DFT results

Ru3NiGeSi3 (space group Pm) / SevenNet-l3i5 (machine-learned potential) (remark: without LO-TO splitting) / top optical phonon 402 cm-1
InScZnO4 (space group R3m), -0.8% biaxial strain in the (11-20) plane / PBE / mean electron mass 0.27 m_e
MoSO6 (space group Pmn2_1) / PBE (remark: doubtful: it includes the strain energy of another functional's geometry) / energy of formation -1.21 eV/atom
Sr2CaZr3O9 (space group P4/mmm), at 4.5 GPa / r2SCAN / mean electron mass 0.51 m_e